Computed values

| Compound | Space group | System | experimental value | Theory | Calculated direct gap Eg,dir [eV] |
|---|---|---|---|---|---|
| monoclinic LaYO3 (lanthanum yttrium oxide) | P21/m, no. 11 | (010)-oriented surface, 5.6 Å film | - | PBE0@PBE | 4.766 |
| hexagonal lanthana(0001) | P-3m1, no. 164 | 6.0 Å film | La2O3 (C-form, Ia-3): optical gap 5.6 eV (film, onset of strong absorption, UV absorption edge) | PBEsol | 4.049 |
| 4H-Ge | P63/mmc | (0001) surface, 19.7 Å film, hydrogen-capped | - | r²SCAN+D3(BJ) | 0.392 |
| SrTe (strontium telluride) | - | film with its surfaces parallel to the (001) planes, about 13 Å thick | - | PBE | 1.923 |